Simulation summary

SnVO4 (I41md) (at 300 K) was studied in r2SCAN+U, where its percentage ratio of third-order to harmonic forces under classical thermal sampling equals 13, its four-phonon share of heat-carrying phonon scattering in per cent equals 13 and its percent of lattice heat conduction due to interband phonon tunneling equals 15.
Within r2SCAN+rVV10, As₂GeK₂ (Ibam) (at 300 K) is found to have a percentage ratio of third-order to harmonic forces under classical thermal sampling of 22, a four-phonon share of heat-carrying phonon scattering in per cent of 12 and a percent of lattice heat conduction due to interband phonon tunneling of 7.
Within r2SCAN+rVV10, Ca₃S₂Te (P3̄m1) (at 600 K) is found to have a percentage ratio of third-order to harmonic forces under classical thermal sampling of 26, a four-phonon share of heat-carrying phonon scattering in per cent of 15 and a percent of lattice heat conduction due to interband phonon tunneling of 7.
Ba₂Cl₂CoO₆Se₂ (Pnnm) (at 300 K) was studied in r2SCAN+U, where its percentage ratio of third-order to harmonic forces under classical thermal sampling equals 17, its four-phonon share of heat-carrying phonon scattering in per cent equals 15 and its percent of lattice heat conduction due to interband phonon tunneling equals 22.
S₅SnTb₂ (Pbam) (at 300 K) was studied in r2SCAN, where its percentage ratio of third-order to harmonic forces under classical thermal sampling equals 17, its four-phonon share of heat-carrying phonon scattering in per cent equals 5 and its percent of lattice heat conduction due to interband phonon tunneling equals 6.
Within r2SCAN+rVV10, HgMgP₄Sn₂ (I4̄) (at 300 K) is found to have a percentage ratio of third-order to harmonic forces under classical thermal sampling of 18, a four-phonon share of heat-carrying phonon scattering in per cent of 21 and a percent of lattice heat conduction due to interband phonon tunneling of 1.
Within r2SCAN, Ga₃Ru (P4₂/mnm) (at 300 K) is found to have a percentage ratio of third-order to harmonic forces under classical thermal sampling of 14, a four-phonon share of heat-carrying phonon scattering in per cent of 7 and a percent of lattice heat conduction due to interband phonon tunneling of 4.
Within r2SCAN, InLuO₃ (P6₃cm) (at 600 K) is found to have a percentage ratio of third-order to harmonic forces under classical thermal sampling of 23, a four-phonon share of heat-carrying phonon scattering in per cent of 8 and a percent of lattice heat conduction due to interband phonon tunneling of 13.
Within r2SCAN+U, MnO₆SbSr₂ (I4/m) (at 300 K) is found to have a percentage ratio of third-order to harmonic forces under classical thermal sampling of 15, a four-phonon share of heat-carrying phonon scattering in per cent of 10 and a percent of lattice heat conduction due to interband phonon tunneling of 9.
N₄Th₃ (R3̄m) (at 600 K) was studied in r2SCAN, where its percentage ratio of third-order to harmonic forces under classical thermal sampling equals 17, its four-phonon share of heat-carrying phonon scattering in per cent equals 17 and its percent of lattice heat conduction due to interband phonon tunneling equals 16.
Within r2SCAN, melilite-type Eu₂MgO₇Si₂ (at 300 K) is found to have a percentage ratio of third-order to harmonic forces under classical thermal sampling of 15, a four-phonon share of heat-carrying phonon scattering in per cent of 10 and a percent of lattice heat conduction due to interband phonon tunneling of 19.
CaF₄Sr (P4/mmm) (at 300 K) was studied in r2SCAN, where its percentage ratio of third-order to harmonic forces under classical thermal sampling equals 20, its four-phonon share of heat-carrying phonon scattering in per cent equals 10 and its percent of lattice heat conduction due to interband phonon tunneling equals 6.